Simulation summary

[DD-RSH-CAM] 2H-MoTe2 (P6_3/mmc, hexagonal), point defect Br_Te: nearest-neighbour Br–Mo distance, charge state 0 = 2.59 Å, off-centre displacement of the Br atom at charge 0 = 0.18 Å, nearest-neighbour Br–Mo distance, charge state -1 = 2.65 Å, off-centre displacement of the Br atom at charge -1 = 0.20 Å